Compound; System; Method; Remark; Jump length across the barrier [angstrom]; Maximum net displacement of a glass atom in the jump over the barrier [angstrom]; ΔE‡ for that one hop from the shallower to the deeper site (coarser settings) [eV]; Saddle-point energy of that single hop relative to its lower-energy endpoint (lower-precision settings) [eV]
La2Si2O7 (amorphous); one N2 molecule, at one cell's bottleneck, in a ring of 4 La, 1 Si and 5 O atoms, centred 0.95 Å from the nearest atom of the undisturbed glass, closest contact N to O 2.40 Å; r2SCAN+rVV10; "a learned potential made the glass; bonds of the glass change; a lower path may be missing"; 5.9; 0.3; 1.10; 1.57
amorphous Si30B8O72 (borosilicate glass, 4 B : 15 Si); one HF molecule, at one cell's bottleneck, in a ring of 6 Si, 1 B and 7 O atoms, centred 2.13 Å from the nearest atom of the undisturbed glass, closest contact H to O 1.59 Å; r2SCAN+rVV10; "the glass is a bond-switching model; one of the path's saddles is unconfirmed, so the barrier may be too low"; 3.5; 0.2; 0.24; 0.31
MgAl2O4 (amorphous); one Ar atom, at one cell's bottleneck, in a ring of 4 Al, 1 Mg and 5 O atoms, centred 1.57 Å from the nearest atom of the undisturbed glass, closest contact Ar to O 2.48 Å; r2SCAN+rVV10; "a learned potential made the glass; bonds of the glass change; a lower path may be missing"; 2.9; 1.4; 0.18; 2.29
TiSi2O6 (amorphous); one NH3 molecule, at one cell's bottleneck, in a ring of 3 Ti, 3 Si and 6 O atoms, centred 1.84 Å from the nearest atom of the undisturbed glass, closest contact H to O 2.00 Å; r2SCAN+rVV10; a learned potential made the glass; 4.2; 0.4; 0.67; 1.02
amorphous InGaZnO4; one Kr atom, at one cell's bottleneck, centred 1.62 Å from the nearest atom of the undisturbed glass, closest contact Kr to Zn 2.59 Å; r2SCAN+rVV10; "a learned potential made the glass; bonds of the glass change; a lower path may be missing"; 0.7; 1.5; 0.06; 0.37
Al3O3N (amorphous); one N2 molecule, at one cell's bottleneck, in a ring of 6 Al and 6 O atoms, centred 0.77 Å from the nearest atom of the undisturbed glass, closest contact N to Al 1.92 Å; r2SCAN+rVV10; "a learned potential made the glass; bonds of the glass change; for the intact gas, which may also react with the glass; a lower path may be missing"; 4.8; 1.3; 0.79; 2.78
GeSe2 (amorphous); one He atom, at the bottleneck in one periodic cell, closest contact 2.72 Å between He of the gas and Se of the glass, opening centred 2.58 Å from the nearest atom of the undisturbed structure; r2SCAN+rVV10; a learned potential made the glass; 4.8; 0.3; 0.17; 0.25